Calculated properties

| crystal | space group | case | functional | result |
|---|---|---|---|---|
| Ti3Mo13 | Amm2 | - | HSE06 hybrid DFT | DOS near EF (about ±0.4 eV) 0.511 states/eV per atom |
| Al2 Mg1 P2 | P6₃/mmc, hexagonal | - | MS1 | average volume per atom 19.6 Å3/atom |
| Nb3W3Mo2 | Cmm2 | - | MACE-MPA-0 (machine-learned potential) | average volume per atom 16.7 Å3/atom |
| Na2SrCdSb2 | P-4m2 | - | r2SCAN meta-GGA | average volume per atom 32.6 Å3/atom |
| Nb4W5Mo | P4/mmm | - | optB88-vdW | DOS near EF (about ±0.2 eV) 0.508 states/eV per atom |
| As3 Ga2 In4 N3 | P3m1, trigonal | +0.75% biaxial strain parallel to (0001) | DFT (PBEsol) | DOS near EF (about ±0.4 eV) 0.152 states/eV per atom; strain energy 0.830 meV/atom; half-trace of the in-plane stress tensor (compression negative) 1.070 GPa |
| Ni1 S1 Se1 | P2₁3, cubic | - | DFT (PBEsol) | formation enthalpy -0.33 eV atom⁻¹ |
| Cs2 Hf1 Li2 S4 | C222, orthorhombic | - | DFT (PBEsol) | conduction-band effective mass 0.89 mₑ |